Computed values

Crystal & Case & Functional & Remark & Result \\
\hline
InGaZnO$_4$ (amorphous) & reaction Ga-O + CH3OH → Ga-OCH3 + H-O of one molecule with one Ga-O bond, attack on the Ga of an GaO4 unit at one 1.84 Å bond chosen for a low saddle point, leaving O shared by 3 Ga at 114° and 152° to that bond & transition-state theory on r²SCAN+rVV10 & not checked against measurements; a learned potential made the glass; other bonds change too; may be several orders of magnitude too high; the search is unsure in glasses with a metal; the attacked bond doesn't fully break; a higher saddle may lie on the way; no tunnelling or back reaction & log10 of the number of reactions per bond per second at 25 °C when equilibrated with the gas at 1 bar -11.1 \\
Ta$_2$O$_5$ (amorphous) & reaction Ta-O + H2S → Ta-SH + H-O of one molecule with one Ta-O bond, single typical site: bond length 2.02 Å, Ta under attack with 6 O neighbors, departing O with 2 Ta neighbors and a bond angle of 167° & transition-state theory on r²SCAN+rVV10 & not checked against measurements; a learned potential made the glass; other bonds change too; the search is unsure in glasses with a metal; the attacked bond doesn't fully break; no tunnelling or back reaction & log10 of the number of reactions per bond per second at 400 °C when equilibrated with the gas at 1 bar -14.7; log10 of the number of reactions per bond per second at 900 °C when equilibrated with the gas at 1 bar -6.4 \\